Computed values

Crystal & Space group & Method & Calculated band gap in the Hubbard-I approximation (zero or set by a 4f level) [eV] \\
\hline
B-type dysprosium sesquioxide & - & PBEsol with Hubbard-I f levels & 5.3 \\
CInSm3 & Pm-3m & PBEsol with Hubbard-I f levels & 0.0 \\
Cu2GdPtZn2 & Imm2 & PBEsol with Hubbard-I f levels & 0.0 \\
Eu2Ge2O7 & C2/m & PBEsol with Hubbard-I f levels & 3.5 \\
EuKNaNbO5 & P4/nmm & PBEsol with Hubbard-I f levels & 3.0 \\
YbNi2 & Fd-3m & PBEsol with Hubbard-I f levels & 0.0 \\